{"compound": "SrCaZrTiO6", "space_group": "I-4", "system": "+1% uniaxial strain along [100]", "method": "PET-MAD-S 1.6+D3(BJ) (machine-learned potential)", "volume [Å³ per atom]": 12.4}
{"compound": "LiZnBiS₄", "space_group": "I4̄", "system": "at 0.5 GPa", "method": "HSE", "calculated direct band gap [eV]": 1.564}
{"compound": "Zn3InAlO6", "space_group": "R3m", "system": "at 2.5 GPa", "method": "SCAN", "calculated band gap [eV]": 0.49}
{"compound": "ordered Sn₀.₃₇₅Si₀.₁₂₅Ge₀.₅", "space_group": "P4̄3m", "method": "r2SCAN+SOC", "enthalpy of formation [eV/atom]": 0.06}
{"compound": "ScBi₂FeO₆", "space_group": "R3", "method": "CHGNet 0.3.0 (machine-learned potential)", "remark": "without LO-TO splitting", "highest optical phonon frequency at Γ [cm-1]": 599}
{"compound": "MoWTe4", "space_group": "P-6m2", "method": "HSE06@PBE", "calculated band gap [eV]": 1.12}
{"compound": "ordered Hf₀.₂₅Zr₀.₇₅N", "space_group": "C2/m", "system": "-1% uniaxial strain along [100]", "method": "r²SCAN", "unit cell dimension a [angstrom]": 10.62, "cell length b [angstrom]": 3.235, "c-axis length [angstrom]": 5.619, "ρ [g cm⁻³]": 8.882, "mean NN distance [angstrom]": 2.252, "shortest Zr–neighbor distance in the first coordination shell [angstrom]": 2.281}
{"compound": "ordered MoS₁.₅Se₀.₅", "space_group": "P3m1", "method": "PBE+D3(BJ)", "effective mass of electrons [m_0]": 0.57}